Simulation summary

When cleavage through a sheet of Fe on Rh sites in the (111) plane of rhodium (Rh) (Fm-3m, no. 225) (4.0 Fe per nm² or 1 per 4 primitive cells of the plane, neutral cell, cut between atomic planes 2.19 Å apart) is calculated with r²SCAN (remark: r2SCAN probably overstates the clean faces' magnetism), the traction (at a rigid opening of 0.25 Å) is 28.5 GPa, the traction (at a rigid opening of 0.45 Å) is 33.9 GPa, the traction (at a rigid opening of 0.65 Å) is 32.2 GPa, the traction (at a rigid opening of 0.9 Å) is 26.8 GPa, the traction (at a rigid opening of 1.4 Å) is 15.3 GPa and the traction (at a rigid opening of 2.2 Å) is 5.17 GPa.

When a Ga atom (bonded to 4 O at 1.81 to 1.91 Å) in amorphous In-Ga-Zn oxide (In:Ga:Zn = 1:3:6) (defect-free, quenched sample 5) is calculated with HSE06 on r2SCAN geometries (remark: such values missed their lab check; a learned potential made the glass; the sign means little, as η is near 1), the quadrupole coupling C_Q of ⁷¹Ga is 18.6 MHz.

When an O atom (neighbours Zn at 1.93 Å (which has 4 O), Zn at 1.98 Å (5 O), Zn at 1.99 Å (4 O), Zn at 2.10 Å (5 O)) in amorphous indium gallium zinc oxide with an atomic ratio of In:Ga:Zn = 1:1:4 (defect-free, quenched sample 5, 1 eV broadening, energy scale calibrated to ZnO's measured peak) is calculated with r2SCAN with half a core hole (remark: not checked against measurements; a learned potential made the glass), the peak cross-section of the O K-edge absorption (1st of 3 peaks) is 1.23 Mb, the peak cross-section of the O K-edge absorption (2nd of 3 peaks) is 1.06 Mb and the peak cross-section of the O K-edge absorption (3rd of 3 peaks) is 0.79 Mb.

When a Ti(La) center in A-type lanthanum oxide (net spin 0 μB at charge +1 and 1 μB at charge 0) is calculated with HSE06 (remark: from an extrapolated curve; such values missed their lab check), the relaxation energy (charge 0, from the geometry of charge +1) is 1.43 eV and the Huang Rhys factor (charge 0, from the geometry of charge +1) is 37.